r²SCAN+rVV10 run on Cl2HfO (No. 71) finished: lowest zone-center optical phonon frequency = -96 1/cm, top of the phonon spectrum at Γ with the LO–TO correction applied = 837 1/cm
r2SCAN run on PoTeTh2 (No. 225) finished: lowest zone-center optical phonon frequency = 93 1/cm, ω_max(Γ) without LO-TO splitting = 111 1/cm
r²SCAN+rVV10 run on hexagonal gallium(II) sulfide finished: lowest zone-center optical phonon frequency = 23 1/cm, top of the phonon spectrum at Γ with the LO–TO correction applied = 366 1/cm, minimum principal static dielectric constant εs,min = 5.31
r²SCAN+rVV10 run on Cl4LiNaZn (No. 7) finished: lowest zone-center optical phonon frequency = 46 1/cm, top of the phonon spectrum at Γ with the LO–TO correction applied = 409 1/cm, mean polar phonon frequency = 156 1/cm
r²SCAN+rVV10 run on NaAu2P (I41/amd) finished: lowest zone-center optical phonon frequency = 12 1/cm, top of the phonon spectrum at Γ with the LO–TO correction applied = 384 1/cm
r²SCAN+D4 run on silver tricyanomethanide (No. 2) finished: lowest zone-center optical phonon frequency = 23 1/cm, top of the phonon spectrum at Γ with the LO–TO correction applied = 2286 1/cm
r²SCAN+rVV10 run on NaO8Pa3 (No. 221) finished: lowest zone-center optical phonon frequency = 114 1/cm, top of the phonon spectrum at Γ with the LO–TO correction applied = 674 1/cm
r²SCAN+rVV10 run on ThNBr (P4/nmm) finished: lowest zone-center optical phonon frequency = 79 1/cm, top of the phonon spectrum at Γ with the LO–TO correction applied = 630 1/cm, minimum principal static dielectric constant εs,min = 11.19